DFT results

When a C atom (in C9H21HfO3; bonded to 3 H and C; one of 6 alike) of the adsorbed product of the step O-H* + Hf(OiPr)4 → O-Hf(OiPr)3* + iPrOH on hydroxylated monoclinic HfO2 (-111) facet with 2.3 terminal OH and 2.3 μ-OH groups per nm² (adsorbate coverage of 0.76 per nm²) is calculated with HSE06 ΔSCF on r2SCAN+rVV10 geometries (remark: its lab check passed, but had no case like this; the product may have lower forms), the C 1s binding energy (referenced to the vacuum level of the adsorbate-free surface, calibrated to one measured line) is 289.94 eV.
When a C atom (in C6H18HfN3; bonded to 3 H and N; one of 6 alike) of the adsorbed product of the step O-H* + HfCp(NMe2)3 → O-Hf(NMe2)3* + CpH on hydroxylated α-cristobalite SiO2(101) (single silanols, 4.9 OH/nm²) (adsorbate coverage of 0.61 per nm²) is calculated with PBEsol ΔSCF on r2SCAN+rVV10 geometries (remark: its lab check passed, but had no case like this; the product may have lower forms), the C 1s binding energy (referenced to the vacuum level of the adsorbate-free surface, calibrated to one measured line) is 290.75 eV.
We ran r2SCAN ΔSCF on r2SCAN+rVV10 geometries on a C atom (bonded to 3 H and C; one of 4 alike) of intact adsorbed Si(OEt)4 on bare NiAl(110) (coverage 1.08 per nm²) (remark: its lab check passed, but had no case like this; partly dissociated, with a bond stretched by over 18%; the hole is probably overscreened in this small cell) and found that its binding energy Eb of the carbon 1s level with respect to the Fermi energy after calibration to one experimental line is 285.05 eV.
When a C atom (in C2H5; bonded to 3 H and C) of reacted AlEt3 (split into C4H10Al (on Ni) and C2H5 (on Si)) on clean NiSi(010) (Pnma setting, b the shortest axis) (adsorbate coverage of 0.89 per nm²) is calculated with RPBE ΔSCF on r2SCAN+rVV10 geometries (remark: its lab check passed, but had no case like this; the thin slab distorts; the surface is metastable, as it has a lower form; other products may be lower), the binding energy Eb of the carbon 1s level with respect to the Fermi energy after calibration to one experimental line is 284.42 eV.
When a C atom (in C2H4O; bonded to 3 H and C) of reacted MeCHO (turned into C2H6NO (with NH2 from the slab, on Si)) on amorphous Si2N2O with 1.7 NH2, 3.4 OH and 3.4 NH per nm² (coverage 0.85 per nm²) is calculated with PBEsol ΔSCF on r2SCAN+rVV10 geometries (remark: its lab check passed, but had no case like this; one small patch, and a learned potential made the glass; the surface is metastable, as it has a lower form; other products may be lower), the C 1s binding energy (referenced to the vacuum level of the adsorbate-free surface, calibrated to one measured line) is 290.12 eV.
When a C atom (bonded to H and 2 C, and to Ir of the surface) of intact adsorbed MgCp2 on Ir(111), with a quarter layer of O in fcc hollows (2×2) (coverage 0.98 per nm²) is calculated with r2SCAN ΔSCF on r2SCAN+rVV10 geometries (remark: its lab check passed, but had no case like this; partly dissociated, with a bond stretched by over 18%), the binding energy Eb of the carbon 1s level with respect to the Fermi energy after calibration to one experimental line is 283.69 eV.
When a C atom (in C5H5; bonded to H and 2 C, and to Cu of the surface; one of 4 alike) of the adsorbed product of the step RuCp2 → Ru(C5H5)* + C5H5* on clean (111) surface of copper (adsorbate coverage of 1.14 per nm²) is calculated with PBEsol ΔSCF on r2SCAN+rVV10 geometries (remark: its lab check passed, but had no case like this; the product may have lower forms), the binding energy Eb of the carbon 1s level with respect to the Fermi energy after calibration to one experimental line is 284.19 eV.
When an added C atom (bonded to 1 Ti at 1.88 Å and 3 Hf at 2.22 to 2.38 Å; 2.2 Å into the monoclinic HfO2(010) from the electrode's outer plane) at C on O's site (2.2 Å into the monoclinic HfO2(010) from the electrode's outer plane) in a stack of TiN(001)/m-HfO2(010)/TiN(001) (+3.7 O/nm²) is calculated with r2SCAN ΔSCF (remark: atoms' shifts narrowly missed their lab check; one small model of the interface; the oxide's binding energies are probably too high), the binding energy of the carbon 1s core level from the Fermi energy, calibrated using one experimental line is 280.97 eV.